Ba2Zr2Ge3O12 [R-3] by rigid-ion Morse (force field) -> c44 65.02 GPa, Poisson's ratio (Voigt–Reuss–Hill average) 0.339, aggregate compressional wave velocity VP 6.115 km/s, transverse acoustic velocity vT in polycrystalline form 3.020 km/s, Debye temperature from elastic wave velocities 434.4 K
In4PSb3 [P-4m2] by PBEsol -> c44 29.27 GPa, Poisson's ratio (Voigt–Reuss–Hill average) 0.293, Vickers hardness (empirical model) 3.399 GPa, aggregate compressional wave velocity VP 3.737 km/s, transverse acoustic velocity vT in polycrystalline form 2.020 km/s, Debye temperature from elastic wave velocities 211.0 K
Ca2Sb [I4/mmm] by PET-MAD-S 1.6 (machine-learned potential) -> c44 27.23 GPa, Poisson's ratio (Voigt–Reuss–Hill average) 0.213, aggregate compressional wave velocity VP 4.681 km/s, transverse acoustic velocity vT in polycrystalline form 2.826 km/s, Debye temperature from elastic wave velocities 295.1 K
ScHfH4 [R-3m] by PET-MAD-S 1.6 (machine-learned potential) -> c44 54.19 GPa
BaCrO3 [Pm-3m], lattice parameters set to BaMoO3 values by r2SCAN -> c44 112.2 GPa, highest spin magnetic moment among all atomic sites 2.234 μB, Poisson's ratio (Voigt–Reuss–Hill average) 0.295
MnRu2Co [P3m1] by PET-OMat-S (machine-learned potential) -> c44 130.1 GPa, Poisson's ratio (Voigt–Reuss–Hill average) 0.259, aggregate compressional wave velocity VP 6.480 km/s, transverse acoustic velocity vT in polycrystalline form 3.693 km/s, Debye temperature from elastic wave velocities 529.8 K
CuGaO2 [P3m1] by SevenNet-0 (machine-learned potential) -> c44 12.51 GPa
Sr4ZrO6 [R-3c] by SevenNet-l3i5 (machine-learned potential) -> c44 46.83 GPa, Poisson's ratio (Voigt–Reuss–Hill average) 0.279, aggregate compressional wave velocity VP 5.372 km/s, transverse acoustic velocity vT in polycrystalline form 2.974 km/s, Debye temperature from elastic wave velocities 389.1 K
AuZnGa [F-43m] by r2SCAN -> c44 16.11 GPa, Poisson's ratio (Voigt–Reuss–Hill average) 0.447, aggregate compressional wave velocity VP 3.330 km/s, transverse acoustic velocity vT in polycrystalline form 1.036 km/s, Debye temperature from elastic wave velocities 133.1 K
Ge5C7 [P3m1] by GFN1-xTB (tight binding) -> c44 12.90 GPa, Poisson's ratio (Voigt–Reuss–Hill average) 0.289
TaSi5C6 [P3m1] by PET-OMat-S (machine-learned potential) -> c44 88.89 GPa
Pb3Si3N8 [P-6] by MACE-MPA-0 (machine-learned potential) -> c44 31.08 GPa, Poisson's ratio (Voigt–Reuss–Hill average) 0.277, aggregate compressional wave velocity VP 4.056 km/s, transverse acoustic velocity vT in polycrystalline form 2.252 km/s, Debye temperature from elastic wave velocities 306.7 K